First-principles data

optB88-vdW//rev-vdW-DF2 run on Rh(111): cyclo[CH(CH3)CH2CH2CH2CH2]* → cyclo[C(CH3)CH2CH2CH2CH2]* + H* (remark: not checked against measurements) finished: reaction energy with each species adsorbed separately = 0.20 eV
r2SCAN-D4/SMD//B3LYP-D4 with 12 explicit outer waters run on aqueous half-reaction [SnF(H2O)5]³⁺ + 2 e⁻ ⇌ [SnF(H2O)3]⁺ + 2 H2O (remark: the method's mean absolute error on like measurements is 0.30 V) finished: standard-state reduction potential referenced to SHE = 0.24 V
PBEsol on HSE06 geometries run on alpha-Al2O3, Al vacancy (VAl), charge -2, spin 1/2, about C1 symmetry, nucleus: Al with 6 O at 1.86 to 1.94 Å, 1.89 Å from the atom with the most spin (remark: the isotropic part lacks core polarization) finished: ²⁷Al isotropic hyperfine coupling constant = -15.0 MHz, ²⁷Al anisotropic hyperfine constant b (A∥ = a + 2b) = 0.73 MHz
r2SCAN ΔSCF on r2SCAN+rVV10 geometries run on a-InGaZnO4 with OH coverage of 6.9 nm⁻², C atom (bonded to O and 2 C) of intact adsorbed hexafluoroacetylacetone (enol), coverage 0.86 per nm² (remark: its lab check passed, but had no case like this; one small patch, and a learned potential made the glass; the surface is metastable, as it has a lower form; at best metastable, as a reacted form is lower; a bond of the surface opens) finished: C 1s XPS binding energy referred to the vacuum level of the surface before adsorption and calibrated to a single measured peak = 291.60 eV
r2SCAN run on In2O3 (amorphous), O atom (bonded to 4 In; 3.48 Å from the defect) at interstitial H (charge -1; as a hydroxyl; nearest metals In at 2.9 Å, In at 2.9 Å, In at 2.9 Å, In at 3.0 Å and In at 3.0 Å) (remark: such values missed their lab check; a learned potential made the glass; it may ionize in a larger cell; metals trap two of the electrons, and in HSE06 such forms are almost never as stable as charge +1; includes a lasting rearrangement of the glass) finished: ¹⁷O C_Q = -1.93 MHz, asymmetry parameter η of the electric field gradient tensor = 0.76
r2SCAN+rVV10 with HSE06 band edges run on AlSb (space group F-43m), interstitial Zn, in the growth that favours it most, with chemical potentials relative to the elements of 0 eV for Zn (remark: a lower state may be missing; the defect may not keep this charge in a larger cell; not checked against measurements) finished: formation energy E_f of the defect with charge -1 for a Fermi level at the top of the valence band = 3.76 eV, formation energy E_f of the defect with charge -2 for a Fermi level at the top of the valence band = 6.13 eV
LAK on r2SCAN geometries run on amorphous In-Ga-Zn oxide (In:Ga:Zn = 3:1:1), H atom (of a hydroxyl; nearest O at 1.000 and 1.65 Å; its O has Zn at 1.99 Å (which has 4 O), In at 2.13 Å (5 O), Zn at 2.41 Å (5 O)) at interstitial H (charge +1; as a hydroxyl; nearest metals Zn at 2.4 Å, Zn at 2.4 Å, In at 2.6 Å, Zn at 2.8 Å and Zn at 2.9 Å) (remark: such values missed their lab check, which had only other elements; a learned potential made the glass) finished: ²H quadrupole coupling constant C_Q = 0.191 MHz, asymmetry parameter η of the electric field gradient tensor = 0.04
RPBE-D3//r2SCAN+rVV10 run on 1,3-dimethylimidazol-2-ylidene adsorbed on dried amorphous SiO2, with strained, exposed Si and 1.4 free OH per nm², coverage 0.69 per nm², intact (remark: the same calculation in r2SCAN+rVV10 missed its lab check; one small patch, and a learned potential made the glass; the surface is metastable, as it has a lower form) finished: E_ad (negative values indicate attraction to the surface) = -2.73 eV
LAK on r2SCAN geometries run on amorphous mixed oxide of indium, gallium and zinc in the atomic proportions 2:1:1, O atom (bonded to 2 In, 1 Ga and 1 Zn; 2.79 Å from the defect) at an O vacancy holding one H (charge -1; as H on metal; the missing O was bonded to 1 In, 1 Ga and 1 Zn; nearest metals In at 2.2 Å, In at 2.6 Å, Ga at 3.3 Å, Zn at 3.6 Å and Ga at 3.8 Å) (remark: such values missed their lab check; a learned potential made the glass; it may ionize in a larger cell; metals trap two of the electrons, and in HSE06 such forms are almost never as stable as charge +1; includes a lasting rearrangement of the glass) finished: ¹⁷O C_Q = -0.98 MHz
RPBE run on tantalum adatom on iridium (111) (remark: the same calculation in r2SCAN+rVV10 missed its lab check on metal adatoms) finished: adsorption energy referenced to the isolated gas-phase atom (negative if bound) = -7.446 eV
rev-vdW-DF2 run on reaction 4 Al(C2H5)3(g) + 2 Ti(CH3)Cl3(g) → TiAl2(s) + 2 Al(C2H5)2Cl(g) + TiCl4(g) + 9 C2H2(g) + 14 H2(g) (remark: this method missed its lab check, putting depositions too far uphill) finished: ZPE-uncorrected reaction energy (electronic energies only) = 26.11 eV, Δ_rG at 200 °C, p_i = 1 bar for every gas = 10.77 eV, Δ_rG at 300 °C, p_i = 1 bar for every gas = 8.24 eV, Δ_rG at 400 °C, p_i = 1 bar for every gas = 5.69 eV
ωB97X-D3(BJ) run on gaseous AlH(vinyl)⁻, singlet, anion of: hydrido(vinyl)aluminium finished: zero-point energy = 1.235 eV, ω_min (harmonic) = 92 cm⁻¹, max. harmonic vib. freq. = 3126 cm⁻¹
ωB97M-V//PBE0-D3(BJ) run on gas-phase reaction AlH2(nPr) → AlH + C3H8 (remark: not checked against measurements) finished: ΔrH(298 K) = 101.6 kJ mol⁻¹, ΔG (298 K, 1 bar) = 66 kJ mol⁻¹, ΔG (500 K, 1 bar) = 41 kJ mol⁻¹, ΔG (700 K, 1 bar) = 18 kJ mol⁻¹
transition-state theory on ωB97M-V//r2SCAN+rVV10 run on a-Si3N4 surface bearing 4.3 NH2 groups and 4.3 NH groups per nm², Mo(CO)6 adsorbed on a full inhibitor layer of acetylacetone (enol) (bound by Hacac + NH2* → C5H7O2* + NH3; 3.4 per nm²), 1.16 nm² cell, gas at 10 Pa (remark: not checked against measurements; one patch of a glass that a learned potential made; the slab has a lower form; with estimated vibrations) finished: common logarithm of the fraction of sites occupied by the intact molecule at equilibrium at 250 °C, disregarding reactions = -8.2
ωB97M-V/SMD//B3LYP-D4 with no outer waters run on aqueous conversion of [TiO(NH3)(H2O)4]²⁺ (octahedral, singlet) to [TiO(NH3)(H2O)5]²⁺ (pentagonal bipyramidal, singlet), balanced by liquid water (remark: not checked against measurements) finished: standard Gibbs energy difference (products − reactants) at 25 °C = 30.2 kJ mol⁻¹
r2SCAN-D4//PBE0-D3(BJ) run on gas-phase reaction Sn(hfac)2 → Sn(hfac) + hfac, hfac: hexafluoroacetylacetonato (remark: not checked against measurements) finished: bond dissociation energy at 298 K (as an enthalpy) = 365.7 kJ mol⁻¹
PBEsol run on TaRhGe (space group Pnma, orthorhombic), r2SCAN structure, axes b < a < c finished: product of bulk resistivity and electron mean free path for current along a, with constant mean free path = 60.2 ×10⁻¹⁶ Ω m², product of bulk resistivity and electron mean free path for current along b, with constant mean free path = 48.7 ×10⁻¹⁶ Ω m², ρ₀λ product along c (constant mean free path approximation) = 69.5 ×10⁻¹⁶ Ω m², resistivity-mean free path product ρλ in the constant-λ approximation (from the orientationally averaged conductivity) = 58.2 ×10⁻¹⁶ Ω m²
B2GP-PLYP-D3(BJ)//ωB97X-D3(BJ) run on gas-phase dissociative ionization e⁻ + GeCl3(NEt2) → GeCl2(NEt2) + Cl⁺ + 2 e⁻ (remark: not checked against measurements) finished: thermodynamic energy threshold E_thr at 0 K = 16.63 eV
PW6B95-D3(BJ)//ωB97X-D3(BJ) run on gas-phase oxidative addition MoCp2 + NH3 → MoH(NH2)Cp2 (remark: the same calculation in ωB97M-V missed its lab check on activation energies) finished: activation enthalpy at 298 K relative to the separated reactants on the triplet surface = 147.7 kJ mol⁻¹
binary-encounter-Bethe (BEB) theory on Hartree-Fock orbitals with an ωB97M-V threshold run on gaseous Al(vinyl)3, name: trivinylaluminium (remark: not checked against measurements) finished: ⟨σ_ion v⟩ for Maxwellian electrons at kT_e = 2 eV = 5.3e-16 m³/s, ⟨σ_ion v⟩ for Maxwellian electrons at kT_e = 3 eV = 4.2e-15 m³/s, ⟨σ_ion v⟩ for Maxwellian electrons at kT_e = 5 eV = 2.6e-14 m³/s, ⟨σ_ion v⟩ for Maxwellian electrons at kT_e = 10 eV = 1.3e-13 m³/s
ωB97M-V/SMD//B3LYP-D4 run on OH⁻-induced rupture of the Si–C bond of Si(OH)3-CH(SiH3)2 (a molecular model of SiC or SiCO) in aqueous media, 3 further explicit waters, etchant at 1 mol/L, associative path (remark: this method missed its lab check; the change with temperature is unreliable) finished: maximum Gibbs energy rise from the reactants or any minimum to a later transition state at 80 °C = 75.4 kJ mol⁻¹, log10 of the Eyring rate constant per bond (s⁻¹) at 80 °C and 1 M etchant = 1.7
PBEsol ΔSCF on r2SCAN+rVV10 geometries run on bare TiN(100), Si atom (bonded to N and 3 C) of intact adsorbed trimethyl(pyrrolidino)silane, coverage 0.86 per nm² (remark: its lab check passed, but had no case like this; the hole is probably overscreened in this small cell) finished: Si 2p3/2 BE (vs. E_F, one-point calibration to experiment) = 102.28 eV
RPBE//r2SCAN+rVV10 run on initially clean Al(110) after adsorption of 26.7 H atoms per nm², 0.90 nm² cell (remark: a rebuilt layer, which a real surface needn't reach; r2SCAN+rVV10 missed its lab check on level shifts) finished: work function Φ = 3.32 eV, work function change relative to the unmodified surface = -0.71 eV
rev-vdW-DF2//r2SCAN+rVV10 run on pristine Mo(110), reaction MoOCl4 → MoCl4* + O* at a full inhibitor layer of acetylacetone (enol) (bound by Hacac → C5H7O2* + ½ H2; 3.3 per nm²), 1.54 nm² cell (remark: not checked against measurements; from a constrained structure, not a true saddle; the adsorbed precursor is ionized, so this holds only at about one per cell; the inhibitors move aside, over an unknown barrier) finished: activation barrier relative to the adsorbed state = 1.40 eV
a collision-limit estimate on r2SCAN-D4//PBE0-D3(BJ) run on gas-phase reaction PH2(SMe) → PH2 + SMe (remark: not checked against measurements) finished: common logarithm of an upper bound on the high-pressure-limit rate constant in s⁻¹ at 200 °C = -10.0, common logarithm of an upper bound on the high-pressure-limit rate constant in s⁻¹ at 300 °C = -5.1, common logarithm of an upper bound on the high-pressure-limit rate constant in s⁻¹ at 400 °C = -1.7
HSE06-D3(BJ)//r2SCAN+rVV10 with a CCSD(T) cluster correction run on Si(110) with a single hydrogen atom chemisorbed on each first-layer silicon atom, etch step (*Si)SiF3 + HF(g) + NH3(g) → *SiH + NH3(g) + SiF4(g) (HF breaking the last Si-Si back bond, with NH3 as the proton's relay; once the site has reacted with 2 HF), 1.25 nm² cell (remark: not checked against measurements) finished: co-adsorption energy of the two reactant molecules (negative if bound) = -0.78 eV
HSE06 run on 2H-AlN, Ru replacing Al (RuAl), net spin 1 μB at charge 0 and 2 μB at charge -1 (remark: the spin is unsure) finished: acceptor level (-/0) above E_v = 3.48 eV, acceptor level (-/0) below E_c = 2.12 eV
RPBE ΔSCF on r2SCAN+rVV10 geometries run on Ru(0001) with one hcp-bound O atom per four top-layer Ru atoms (2×2 periodicity), surface O atom (bonded to 3 Ru, and to Zr of the adsorbate; 0.2 Å above the adsorbate-free surface's top heavy atom) beside intact adsorbed ZrCl4, coverage 0.99 per nm² (remark: its lab check passed, but had no case like this) finished: O 1s BE (vs. E_F, one-point calibration to experiment) = 530.83 eV
r2SCAN on HSE06 geometries run on cubic diamond (C), As-vacancy complex (VC–AsC), charge +1, spin 1, about D3d symmetry (remark: such values missed their lab check; not corrected for spin contamination) finished: spin-spin dipolar zero-field splitting parameter D = 798 MHz, absolute value of the rhombic ZFS parameter E (spin-spin part) = 0.00 MHz
transition-state theory on CCSD(T)//PBE0-D3(BJ) run on gas-phase reaction Mo(NMe2)4 → MoH(NMe2)3 + MeN=CH2 (remark: not checked against measurements; the saddle lies below the separated products; a ground state's spin is unsure; the products need a change of spin) finished: log10 of the HPL rate constant k∞ in s⁻¹ at 200 °C = 1.1, log10 of the HPL rate constant k∞ in s⁻¹ at 300 °C = 3.6, log10 of the HPL rate constant k∞ in s⁻¹ at 400 °C = 5.1
HSE06 on r2SCAN+rVV10 geometries run on T-phase (P42/nmc) HfO2 (112) film with 6 layers of metal ions and vacuum on both sides, indexed on a 3.6 × 3.6 × 5.2 Å cell, bare, held to its symmetry (remark: this method missed its lab check; keeps its phase only while its symmetry is held; the k-mesh can miss a band edge) finished: ionisation energy I from bulk E_v (mean of top and bottom faces) = 7.00 eV
r2SCAN+SOC + Boltzmann transport with a constant mean free path run on Ni2HfGa (space group Fm-3m), r2SCAN structure (remark: not checked against measurements) finished: transverse orbital magnetoresistance Δρ/ρ at Bλ = 100 T nm (averaged over three axes) = 1.2 %, transverse orbital magnetoresistance Δρ/ρ at Bλ = 1000 T nm (averaged over three axes) = 39 %, orbital Δρ_∥/ρ_0 averaged over three axes at Bℓ = 100 T·nm = 0.69 %, orbital Δρ_∥/ρ_0 averaged over three axes at Bℓ = 1000 T·nm = 13 %